Calculated properties

V4GaC3 (space group P63/mmc), S substituting for C (site 1 of 2), 5.56% S; PBEsol+DMFT; highest long-lived on-site d-electron moment in the paramagnetic (PM) phase 0.148 μB; largest instantaneous d-shell moment m_inst 1.794 μB
CuSbF6 (space group R-3), neutral Sb-on-Cu antisite, 32-atom cell; PBEsol+DMFT; highest long-lived on-site d-electron moment in the paramagnetic (PM) phase 0.976 μB; largest instantaneous d-shell moment m_inst 0.990 μB
trigonal Ni2RhTe6(10-10) surface (space group P-31m), 5.8 Å thin film; PBEsol+DMFT; highest long-lived on-site d-electron moment in the paramagnetic (PM) phase 0.133 μB; largest instantaneous d-shell moment m_inst 1.149 μB; mass enhancement factor 1.196
VTe4 (space group P4/nbm), sheet, 2 layers; PBEsol+DMFT; highest long-lived on-site d-electron moment in the paramagnetic (PM) phase 1.585 μB; largest instantaneous d-shell moment m_inst 2.273 μB
CrCoP (space group Pnma); PBEsol+DMFT; highest long-lived on-site d-electron moment in the paramagnetic (PM) phase 1.269 μB; largest instantaneous d-shell moment m_inst 2.320 μB; mass enhancement factor 2.307
monoclinic AsS2Sb2 (space group C2/m), Cr incorporated on the Sb sublattice (3-fold site), 1 of 12 replaced; PBEsol+DMFT; highest long-lived on-site d-electron moment in the paramagnetic (PM) phase 3.435 μB; largest instantaneous d-shell moment m_inst 3.624 μB
monoclinic Al3Ga9Mn4 (space group P2/m); PBEsol+DMFT; highest long-lived on-site d-electron moment in the paramagnetic (PM) phase 0.823 μB; largest instantaneous d-shell moment m_inst 2.051 μB; mass enhancement factor 1.885
double perovskite Ba2FeO6W (space group Fm-3m), Cu incorporated on the Fe sublattice, 1 of 4 replaced; PBEsol+DMFT; highest long-lived on-site d-electron moment in the paramagnetic (PM) phase 3.817 μB; largest instantaneous d-shell moment m_inst 3.847 μB
CaMnNiP2 (space group I-4m2); PBEsol+DMFT; highest long-lived on-site d-electron moment in the paramagnetic (PM) phase 0.856 μB; largest instantaneous d-shell moment m_inst 2.075 μB; mass enhancement factor 1.671
hexagonal Fe3GaTa2 (space group P63/mmc), Al incorporated on the Ga sublattice, 1 of 6 replaced; PBEsol+DMFT; highest long-lived on-site d-electron moment in the paramagnetic (PM) phase 1.061 μB; largest instantaneous d-shell moment m_inst 2.024 μB
hexagonal MoNb2S8Ta (space group P-6m2); PBEsol+DMFT; highest long-lived on-site d-electron moment in the paramagnetic (PM) phase 0.244 μB; largest instantaneous d-shell moment m_inst 1.748 μB
wolframite-type MoNiO4, Cu incorporated on the Ni sublattice, 1 of 4 replaced; PBEsol+DMFT (remark: not the ground state); highest long-lived on-site d-electron moment in the paramagnetic (PM) phase 1.811 μB; largest instantaneous d-shell moment m_inst 1.869 μB